| Compound | Functional | Remark | Result |
|---|---|---|---|
| pseudomorphic Cu/Pt(110) | rev-vdW-DF2 | the same calculation in r2SCAN+rVV10 missed its lab check on wetting | incremental formation energy per atom of layer 1 vs. unstrained bulk metal (negative values indicate wetting) -0.53 eV; layer-resolved formation energy per atom, ML 2, relative to unstrained bulk metal 0.19 eV; formation energy of the first monolayer per unit area, from the bulk metal and the bare substrate -0.77 J/m2; first-layer binding energy per atom with respect to isolated gas-phase atoms (positive if bound) 4.13 eV; first-monolayer subsurface energy relative to the surface overlayer, per atom (negative if burial is favoured) 0.33 eV |
| pseudomorphic V/Cu(111) | PBEsol | the same calculation in r2SCAN+rVV10 missed its lab check on wetting | incremental formation energy per atom of layer 1 vs. unstrained bulk metal (negative values indicate wetting) 0.78 eV; layer-resolved formation energy per atom, ML 2, relative to unstrained bulk metal 0.06 eV; layer-resolved formation energy per atom, ML 3, relative to unstrained bulk metal 0.17 eV; formation energy of the first monolayer per unit area, from the bulk metal and the bare substrate 2.26 J/m2; first-monolayer subsurface energy relative to the surface overlayer, per atom (negative if burial is favoured) -0.35 eV |
| pseudomorphic Co/Nb(110) | r2SCAN+rVV10 | this method missed its lab check on wetting; the reference is hcp Co, though this method puts fcc lower | incremental formation energy per atom of layer 1 vs. unstrained bulk metal (negative values indicate wetting) 0.24 eV; layer-resolved formation energy per atom, ML 2, relative to unstrained bulk metal 0.34 eV; layer-resolved formation energy per atom, ML 3, relative to unstrained bulk metal 0.45 eV; formation energy of the first monolayer per unit area, from the bulk metal and the bare substrate 0.51 J/m2 |
| pseudomorphic Al/Mo(110) | PBEsol | the same calculation in r2SCAN+rVV10 missed its lab check on wetting | incremental formation energy per atom of layer 1 vs. unstrained bulk metal (negative values indicate wetting) -0.82 eV; layer-resolved formation energy per atom, ML 2, relative to unstrained bulk metal -0.15 eV; formation energy of the first monolayer per unit area, from the bulk metal and the bare substrate -1.90 J/m2; first-layer binding energy per atom with respect to isolated gas-phase atoms (positive if bound) 4.63 eV; first-monolayer subsurface energy relative to the surface overlayer, per atom (negative if burial is favoured) 0.80 eV |
| pseudomorphic Rh/Cu(110) | PBEsol | the same calculation in r2SCAN+rVV10 missed its lab check on wetting | incremental formation energy per atom of layer 1 vs. unstrained bulk metal (negative values indicate wetting) 0.68 eV; layer-resolved formation energy per atom, ML 2, relative to unstrained bulk metal 0.09 eV; layer-resolved formation energy per atom, ML 3, relative to unstrained bulk metal 0.25 eV; formation energy of the first monolayer per unit area, from the bulk metal and the bare substrate 1.22 J/m2; first-layer binding energy per atom with respect to isolated gas-phase atoms (positive if bound) 5.99 eV; first-monolayer subsurface energy relative to the surface overlayer, per atom (negative if burial is favoured) -0.41 eV |
| pseudomorphic Zn/Ta(100) | r2SCAN+rVV10 | this method missed its lab check on wetting | incremental formation energy per atom of layer 1 vs. unstrained bulk metal (negative values indicate wetting) -0.75 eV; layer-resolved formation energy per atom, ML 2, relative to unstrained bulk metal -0.08 eV; layer-resolved formation energy per atom, ML 3, relative to unstrained bulk metal 0.04 eV; formation energy of the first monolayer per unit area, from the bulk metal and the bare substrate -1.10 J/m2; first-layer binding energy per atom with respect to isolated gas-phase atoms (positive if bound) 2.43 eV; first-monolayer subsurface energy relative to the surface overlayer, per atom (negative if burial is favoured) 1.51 eV |
| pseudomorphic V/Fe(100) | r2SCAN+rVV10 | this method missed its lab check on wetting | incremental formation energy per atom of layer 1 vs. unstrained bulk metal (negative values indicate wetting) -0.03 eV; layer-resolved formation energy per atom, ML 2, relative to unstrained bulk metal -0.03 eV; formation energy of the first monolayer per unit area, from the bulk metal and the bare substrate -0.06 J/m2; first-layer binding energy per atom with respect to isolated gas-phase atoms (positive if bound) 4.94 eV; first-monolayer subsurface energy relative to the surface overlayer, per atom (negative if burial is favoured) 0.02 eV |
| pseudomorphic Au on Ag(111) | r2SCAN+rVV10 | this method missed its lab check on wetting | incremental formation energy per atom of layer 1 vs. unstrained bulk metal (negative values indicate wetting) -0.15 eV; layer-resolved formation energy per atom, ML 2, relative to unstrained bulk metal 0.05 eV; layer-resolved formation energy per atom, ML 3, relative to unstrained bulk metal 0.05 eV; formation energy of the first monolayer per unit area, from the bulk metal and the bare substrate -0.35 J/m2; first-layer binding energy per atom with respect to isolated gas-phase atoms (positive if bound) 3.97 eV; first-monolayer subsurface energy relative to the surface overlayer, per atom (negative if burial is favoured) 0.05 eV |
| pseudomorphic Mg/Nb(100) | r2SCAN+rVV10 | this method missed its lab check on wetting | incremental formation energy per atom of layer 1 vs. unstrained bulk metal (negative values indicate wetting) -0.77 eV; layer-resolved formation energy per atom, ML 2, relative to unstrained bulk metal 0.01 eV; layer-resolved formation energy per atom, ML 3, relative to unstrained bulk metal 0.00 eV; formation energy of the first monolayer per unit area, from the bulk metal and the bare substrate -1.13 J/m2; first-layer binding energy per atom with respect to isolated gas-phase atoms (positive if bound) 2.58 eV; first-monolayer subsurface energy relative to the surface overlayer, per atom (negative if burial is favoured) 2.18 eV |
| pseudomorphic Pd/Ru(0001) | rev-vdW-DF2 | the same calculation in r2SCAN+rVV10 missed its lab check on wetting | incremental formation energy per atom of layer 1 vs. unstrained bulk metal (negative values indicate wetting) -0.49 eV; layer-resolved formation energy per atom, ML 2, relative to unstrained bulk metal 0.03 eV; layer-resolved formation energy per atom, ML 3, relative to unstrained bulk metal 0.03 eV; formation energy of the first monolayer per unit area, from the bulk metal and the bare substrate -1.24 J/m2; first-layer binding energy per atom with respect to isolated gas-phase atoms (positive if bound) 4.51 eV; first-monolayer subsurface energy relative to the surface overlayer, per atom (negative if burial is favoured) 0.99 eV |
| pseudomorphic Ni/Cu(100) | PBEsol | the same calculation in r2SCAN+rVV10 missed its lab check on wetting | incremental formation energy per atom of layer 1 vs. unstrained bulk metal (negative values indicate wetting) 0.44 eV; layer-resolved formation energy per atom, ML 2, relative to unstrained bulk metal -0.08 eV; layer-resolved formation energy per atom, ML 3, relative to unstrained bulk metal 0.01 eV; formation energy of the first monolayer per unit area, from the bulk metal and the bare substrate 1.10 J/m2; first-layer binding energy per atom with respect to isolated gas-phase atoms (positive if bound) 5.02 eV; first-monolayer subsurface energy relative to the surface overlayer, per atom (negative if burial is favoured) -0.38 eV |
| pseudomorphic Au on Rh(110) | PBEsol | the same calculation in r2SCAN+rVV10 missed its lab check on wetting | incremental formation energy per atom of layer 1 vs. unstrained bulk metal (negative values indicate wetting) -0.59 eV; layer-resolved formation energy per atom, ML 2, relative to unstrained bulk metal -0.01 eV; layer-resolved formation energy per atom, ML 3, relative to unstrained bulk metal 0.03 eV; formation energy of the first monolayer per unit area, from the bulk metal and the bare substrate -0.93 J/m2; first-layer binding energy per atom with respect to isolated gas-phase atoms (positive if bound) 4.32 eV; first-monolayer subsurface energy relative to the surface overlayer, per atom (negative if burial is favoured) 1.11 eV |